Computed values

1. ordered Hf0.5Zr0.5O2 (space group P-1, no. 2), Sr dopant on a Zr site (Sr_Zr), ordered alloy: r²SCAN QTAIM charge of the Sr atom with the defect in the 0 charge state 1.58 e, QTAIM charge of the Sr atom with the defect in the -2 charge state 1.57 e